[r2SCAN] Mn3Ni5 (Cmmm): density of states within about 0.2 eV of the Fermi energy = 0.450 states/eV per atom, spin polarization near the Fermi level = -28.38 %, highest spin moment of any atom = 3.634 Bohr magnetons
[r²SCAN+SOC] N₃TiY₂ (Cmmm): volume per atom = 13.0 A^3/atom
[HSE06] L12 Pb₃U (remark: not the ground state; doubtful: the cell isn't fully relaxed): bulk modulus = 61 GPa
[RPA@r²SCAN] Zr4GeCdC2 (P-6m2): formation enthalpy = -0.76 eV per atom
[LDA] Nb₂V₂W (R3̄m): density of states within about 0.2 eV of the Fermi energy = 1.283 states/eV per atom
[WC] IrTi (P4/mmm), -1.6% axial strain in the [001] direction: density of states within about 0.2 eV of the Fermi energy = 0.989 states/eV per atom, mean Fermi speed = 4.218 10⁵ m/s, longitudinal stress in uniaxial tension (+) or compression (−) = -3.346 GPa
[LDA (VWN)] Al₂B₅GaN₈ (P3m1): density of states within about 0.4 eV of the Fermi energy = 0.081 states/eV per atom
[evGW0@PBEsol] MgPb₃S₄ (Cmmm): calculated minimum direct band gap = 0.800 eV, median photon energy of the optical transitions = 3.966 eV